Calculated properties

Task: estimate the transition-state theory on optB88-vdW//r²SCAN+rVV10 result for tricarbonyl(trimethylenemethane)ruthenium adsorbed on a full inhibitor layer of HCOOH (bound by HCOOH → CHO2* + ½ H2; 6.7 per nm²) on clean copper (111) surface (supercell area of 1.48 nm²) (remark: not checked against measurements; with estimated vibrations).
Answer: log10(k$_{des}$/s⁻¹) for molecular desorption at 150 °C 11.5 and log10(k$_{des}$/s⁻¹) for molecular desorption at 250 °C 12.7

Task: estimate the transition-state theory on ωB97M-V//r²SCAN+rVV10 result for tricarbonyl(trimethylenemethane)ruthenium adsorbed on a full inhibitor layer of octylphosphonic acid (bound by OctPO3H2 + OH* → PC8H18O3* + H2O; 4.1 per nm²), less one molecule per cell, on amorphous SiO$_{2}$ surface bearing 4.1 OH groups per nm² (supercell area of 1.45 nm²) (remark: not checked against measurements; one patch of a glass that a learned potential made; the reference layer relaxed to a lower form; the slab has a lower form; with estimated vibrations).
Answer: log10(k$_{des}$/s⁻¹) for molecular desorption at 150 °C 11.5 and log10(k$_{des}$/s⁻¹) for molecular desorption at 250 °C 12.6

Task: estimate the transition-state theory on rev-vdW-DF2//r²SCAN+rVV10 result for Mo(CO)6 adsorbed on a full inhibitor layer of ethanol (bound by EtOH → C2H5O* + ½ H2; 6.7 per nm²), less one molecule per cell, on clean TiN(100) (supercell area of 1.78 nm²) (remark: not checked against measurements; with estimated vibrations).
Answer: log10(k$_{des}$/s⁻¹) for molecular desorption at 150 °C 12.4

Task: estimate the transition-state theory on optB88-vdW//r²SCAN+rVV10 result for MoCl5 adsorbed on a full inhibitor layer of CF3C2H4SH (bound by CF3C2H4SH → C3H4SF3* + ½ H2; 6.1 per nm²), less one molecule per cell, on clean tungsten (110) surface (supercell area of 1.48 nm²) (remark: not checked against measurements; it binds more strongly between the inhibitors; the reference layer relaxed to a lower form; with estimated vibrations).
Answer: log10(k$_{des}$/s⁻¹) for molecular desorption at 250 °C 12.0 and log10(k$_{des}$/s⁻¹) for molecular desorption at 400 °C 13.1

Task: estimate the transition-state theory on r²SCAN+rVV10 result for bis(acetylacetonato)dicarbonylruthenium adsorbed on a full inhibitor layer of butanethiol (bound by BuSH → C4H9S* + ½ H2; 5.7 per nm²) on clean ruthenium (0001) surface (supercell area of 1.57 nm²) (remark: not checked against measurements; with estimated vibrations).
Answer: log10(k$_{des}$/s⁻¹) for molecular desorption at 150 °C 12.7

Q: What does transition-state theory on rev-vdW-DF2//r²SCAN+rVV10 give for H2 adsorbed on hydroxylated monoclinic ZrO2(-111), with 4.5 bridging OH per nm², carrying the product of Ru(chd)(CO)3 → Ru(chd)(CO)2* + CO (1.33 nm² cell) (remark: not checked against measurements)?
A: The log10(k$_{des}$/s⁻¹) for molecular desorption at 350 °C is 13.1 and the log10(k$_{des}$/s⁻¹) for molecular desorption at 450 °C is 13.1.

Task: estimate the transition-state theory on HSE06-D3(BJ)//r²SCAN+rVV10 result for tetrakis(dimethylamido)hafnium adsorbed on a full inhibitor layer of (dimethylamino)trimethylsilane (bound by SiMe3(NMe2) + H* → SiC3H9* + C2H7N; 3.1 per nm²) on hydroxylated m-HfO$_{2}$(-111) (2.3 terminal OH/nm², 2.3 bridging OH/nm²) (supercell area of 1.31 nm²) (remark: not checked against measurements; with estimated vibrations).
Answer: log10(k$_{des}$/s⁻¹) for molecular desorption at 150 °C 11.5 and log10(k$_{des}$/s⁻¹) for molecular desorption at 250 °C 13.0

Q: What does transition-state theory on HSE06-D3(BJ)//r²SCAN+rVV10 give for H2 adsorbed on a full inhibitor layer of butyltrihydroxysilane (bound by Si(nBu)(OH)3 + OH* → SiC4H11O3* + H2O; 3.6 per nm²) on amorphous Al2O3 with 7.2 OH per nm² (1.11 nm² cell) (remark: r2SCAN+rVV10 missed its lab check on layers' densities and losses; one patch of a glass that a learned potential made; the slab has a lower form)?
A: The log10(k$_{des}$/s⁻¹) for molecular desorption at 250 °C is 12.8, the log10(k$_{des}$/s⁻¹) for molecular desorption at 350 °C is 12.7 and the log10(k$_{des}$/s⁻¹) for molecular desorption at 450 °C is 12.6.

Task: estimate the transition-state theory on rev-vdW-DF2//r²SCAN+rVV10 result for tricarbonyl(trimethylenemethane)ruthenium adsorbed on Si(100)(2×1) saturated with one NH$_{2}$/H pair per dimer (all NH$_{2}$ on one side of the row) (supercell area of 1.18 nm²) (remark: not checked against measurements).
Answer: log10(k$_{des}$/s⁻¹) for molecular desorption at 150 °C 12.8

Task: estimate the transition-state theory on optB88-vdW//r²SCAN+rVV10 result for H2 adsorbed on a full inhibitor layer of trimethoxy(propyl)silane (bound by Si(nPr)(OMe)3 + H* → SiC5H13O2* + CH4O; 2.0 per nm²) on OH-terminated a-WO$_{3}$ (4.1 OH/nm²) as a model for tungsten native oxide (supercell area of 1.46 nm²) (remark: r2SCAN+rVV10 missed its lab check on layers' densities and losses; one patch of a glass that a learned potential made).
Answer: log10(k$_{des}$/s⁻¹) for molecular desorption at 150 °C 12.6, log10(k$_{des}$/s⁻¹) for molecular desorption at 250 °C 12.6, log10(k$_{des}$/s⁻¹) for molecular desorption at 350 °C 12.6 and log10(k$_{des}$/s⁻¹) for molecular desorption at 450 °C 12.6

Q: What does transition-state theory on optB88-vdW//r²SCAN+rVV10 give for tetrakis(dimethylamido)hafnium adsorbed on a full inhibitor layer of butylphosphonic acid (bound by BuPO3H2 → PC4H10O3* + ½ H2; 5.4 per nm²), less one molecule per cell, on clean cobalt (0001) surface (supercell area of 1.47 nm²) (remark: not checked against measurements; with estimated vibrations)?
A: The log10(k$_{des}$/s⁻¹) for molecular desorption at 150 °C is 9.0, the log10(k$_{des}$/s⁻¹) for molecular desorption at 250 °C is 10.9 and the log10(k$_{des}$/s⁻¹) for molecular desorption at 350 °C is 12.2.

Q: What does transition-state theory on optB88-vdW//r²SCAN+rVV10 give for tetrakis(dimethylamido)hafnium adsorbed on a full inhibitor layer of (dimethylamino)trimethylsilane (bound by SiMe3(NMe2) + H* → SiC3H9* + C2H7N; 2.5 per nm²) on amorphous Si2N2O with 1.7 NH2, 3.4 OH and 3.4 NH per nm² (1.18 nm² cell) (remark: not checked against measurements; one patch of a glass that a learned potential made; the slab has a lower form; with estimated vibrations)?
A: The log10(k$_{des}$/s⁻¹) for molecular desorption at 150 °C is 9.3, the log10(k$_{des}$/s⁻¹) for molecular desorption at 250 °C is 11.2 and the log10(k$_{des}$/s⁻¹) for molecular desorption at 350 °C is 12.4.

Task: estimate the transition-state theory on optB88-vdW//r²SCAN+rVV10 result for tetrakis(ethylmethylamido)hafnium adsorbed on H/4H-SiC(0001) (one H on every first-layer Si) (supercell area of 1.56 nm²) (remark: not checked against measurements; on the hexagonally stacked one of this polytype's two terraces).
Answer: log10(k$_{des}$/s⁻¹) for molecular desorption at 150 °C 9.5, log10(k$_{des}$/s⁻¹) for molecular desorption at 250 °C 11.3 and log10(k$_{des}$/s⁻¹) for molecular desorption at 350 °C 12.5

Q: What does transition-state theory on optB88-vdW//r²SCAN+rVV10 give for H2 adsorbed on AlN(0001), with NH2 on three in four of the top Al atoms and NH3 on the rest, carrying the product of N-H* + Ru(acac)3 → N-Ru(acac)2* + Hacac (1.00 nm² cell) (remark: not checked against measurements; the polar slab has an unscreened field; the precursor's own reaction is doubtful)?
A: The log10(k$_{des}$/s⁻¹) for molecular desorption at 150 °C is 12.9, the log10(k$_{des}$/s⁻¹) for molecular desorption at 250 °C is 13.0, the log10(k$_{des}$/s⁻¹) for molecular desorption at 350 °C is 13.1 and the log10(k$_{des}$/s⁻¹) for molecular desorption at 450 °C is 13.1.

Task: estimate the transition-state theory on r²SCAN+rVV10 result for H2 adsorbed on a full inhibitor layer of pivalic acid (bound by tBuCOOH → C5H9O* + O* + ½ H2; 2.6 per nm²) on clean molybdenum (110) surface (supercell area of 1.54 nm²) (remark: this method missed its lab check on layers' densities and losses).
Answer: log10(k$_{des}$/s⁻¹) for molecular desorption at 450 °C 13.1

Q: What does transition-state theory on optB88-vdW//r²SCAN+rVV10 give for MoCl5 adsorbed on a full inhibitor layer of (dimethylamino)trimethylsilane (bound by SiMe3(NMe2) + H* → SiC3H9* + C2H7N; 2.8 per nm²) on wurtzite-phase ZnO(0001) hydroxylated to a coverage of 5.6 bridge-bonded OH per nm² (supercell area of 1.44 nm²) (remark: not checked against measurements; the polar slab has an unscreened field; with estimated vibrations)?
A: The log10(k$_{des}$/s⁻¹) for molecular desorption at 250 °C is 12.0 and the log10(k$_{des}$/s⁻¹) for molecular desorption at 400 °C is 13.1.

Q: What does transition-state theory on ωB97M-V//r²SCAN+rVV10 give for tetrakis(dimethylamido)hafnium adsorbed on a full inhibitor layer of butanethiol (bound by BuSH + OH* → C4H9S* + H2O; 5.8 per nm²) on (0001)-oriented hexagonal La$_{2}$O$_{3}$ with a hydroxyl-terminated surface carrying 10.0 OH sites per nm² (supercell area of 1.20 nm²) (remark: not checked against measurements; the slab has a lower form; the surface has many forms, and lower ones may exist; with estimated vibrations)?
A: The log10(k$_{des}$/s⁻¹) for molecular desorption at 150 °C is 12.1.

Task: estimate the transition-state theory on ωB97M-V//r²SCAN+rVV10 result for H2 adsorbed on β-Si3N4(0001) with 6.0 OH and 6.0 NH per nm², carrying the product of O-H* + Mo(MeCp)(CO)2(NO) → O-Mo(CO)2(NO)* + MeCpH (supercell area of 1.50 nm²) (remark: not checked against measurements; the precursor's own reaction is doubtful; the slab has a lower form).
Answer: log10(k$_{des}$/s⁻¹) for molecular desorption at 150 °C 12.7

Q: What does transition-state theory on rev-vdW-DF2//r²SCAN+rVV10 give for tetrakis(dimethylamido)hafnium adsorbed on a full inhibitor layer of ethanol (bound by EtOH → C2H5O* + H*; 5.1 per nm²), less one molecule per cell, on clean (001) surface of C54-type TiSi$_{2}$ (supercell area of 1.57 nm²) (remark: not checked against measurements; the slab has a lower form; with estimated vibrations)?
A: The log10(k$_{des}$/s⁻¹) for molecular desorption at 150 °C is 11.8.

Q: What does transition-state theory on rev-vdW-DF2//r²SCAN+rVV10 give for tetrakis(dimethylamido)hafnium adsorbed on a full inhibitor layer of bis(dimethylamino)dimethylsilane (bound by SiMe2(NMe2)2 + H* → SiC4H12N* + C2H7N; 2.8 per nm²), less one molecule per cell, on OH-terminated wz-CoO(0001), 5.7 bridge-bonded OH per nm², a model for cobalt's native oxide (supercell area of 1.40 nm²) (remark: not checked against measurements; this method nearly closes the oxide's gap; with estimated vibrations)?
A: The log10(k$_{des}$/s⁻¹) for molecular desorption at 150 °C is 12.0.

Task: estimate the transition-state theory on HSE06-D3(BJ)//r²SCAN+rVV10 result for SiH3Cl adsorbed on Si0.5Ge0.5(100)-(2×1), with one Cl on each dimer atom (1.22 nm² cell) (remark: not checked against measurements; one random arrangement of the alloy).
Answer: log10(k$_{des}$/s⁻¹) for molecular desorption at 150 °C 12.9